Computed values

hexagonal MnAu3 (space group P6_3/mmc) by r2SCAN → NN Au–Au separation 2.84 Å, Mn–Au nearest-neighbor distance 2.88 Å
hexagonal CaPd3Zn2 (space group P6/mmm) by r2SCAN → Pd–Zn nearest-neighbor distance 2.54 Å, Ca–Zn nearest-neighbor distance 3.22 Å
hexagonal Mg13Ag3 (space group P-6m2) by r2SCAN → Mg–Ag nearest-neighbor distance 2.97 Å, NN Mg–Mg separation 2.99 Å
MgPt (space group P4/mmm) by r2SCAN → Mg–Pt nearest-neighbor distance 2.72 Å
rhombohedral RbNaLiP (space group R3m) by r²SCAN+rVV10 → Li–P nearest-neighbor distance 2.66 Å, Na–P nearest-neighbor distance 2.82 Å, Rb–Na nearest-neighbor distance 3.32 Å
orthorhombic Ca3Zn2Sn (space group Cmmm) by r2SCAN → Ca–Zn nearest-neighbor distance 3.14 Å, Ca–Sn nearest-neighbor distance 3.22 Å
monoclinic Sr2Zn2Si (space group C2/m) by r2SCAN → Zn–Si nearest-neighbor distance 2.50 Å, Sr–Zn nearest-neighbor distance 3.20 Å, Sr–Si nearest-neighbor distance 3.25 Å
Fr2KU2Si4O14 (space group Cmmm) by r²SCAN+U → Si–O nearest-neighbor distance 1.61 Å, U–O nearest-neighbor distance 2.13 Å, K–O nearest-neighbor distance 2.89 Å, Fr–O nearest-neighbor distance 3.30 Å
rhombohedral Mg2B (space group R3m) by r2SCAN → NN B–B separation 1.81 Å, Mg–B nearest-neighbor distance 2.45 Å, NN Mg–Mg separation 3.14 Å
monoclinic AsP3 (space group Cm) by r²SCAN+rVV10 → NN P–P separation 2.24 Å, As–P nearest-neighbor distance 2.36 Å
rhombohedral CaLa2Co9 (space group R-3m) by r2SCAN → NN Co–Co separation 2.34 Å, Ca–Co nearest-neighbor distance 2.97 Å, La–Co nearest-neighbor distance 3.02 Å
AgAu4Zn5 (space group P4/mmm) by r2SCAN → Au–Zn nearest-neighbor distance 2.71 Å, Ag–Zn nearest-neighbor distance 2.74 Å